Calculated properties

We ran r2SCAN meta-GGA on a (0001)-oriented rhombohedral Lu$_{2}$CoRu$_{3}$ surface (R$\bar{3}$m, #166) and found that its surface energy per unit area is 2.1 J/m^2.
We ran r2SCAN+rVV10 on monoclinic Sc$_{2}$Si$_{5}$Sb$_{3}$ (C2/m, #12) and found that its net spin moment is 0.0 μ_B/atom.
We ran r2SCAN meta-GGA on triclinic Rb$_{8}$Sr$_{6}$Lu$_{6}$SnTe$_{7}$O$_{42}$ (P$\bar{1}$, #2) and found that its net spin moment is 0.0 μ_B/atom.
We ran r2SCAN+rVV10 on cubic CuCdSbSe$_{3}$ (P2$_{1}$3, #198) and found that its enthalpy of formation is -0.3 eV per atom.